DFT results

compound & case & functional & remark & result \\
\hline
bare Ru(0001) & C atom (bonded to H, O and C, and to 2 Ru of the surface) of intact adsorbed butanal, coverage 0.99 per nm² & r²SCAN+rVV10 & - & r(C-H) 1.21 Å; r(C-O) 1.35 Å; d(C–C) 1.52 Å; smallest r(C–Ru) to a substrate atom 2.16 Å; longest C–Ru bond length to the surface 2.26 Å; vertical position with respect to the top non-H surface atom prior to adsorption 1.8 Å \\
pristine molybdenum (110) substrate & C atom (bonded to 3 H and S) of intact adsorbed MeSH, adsorbate coverage of 0.89 per nm² & r²SCAN+rVV10 & at best metastable, as a reacted form is lower & r(C-H) 1.09 Å; r(C-S) 1.83 Å; vertical position with respect to the top non-H surface atom prior to adsorption 3.4 Å \\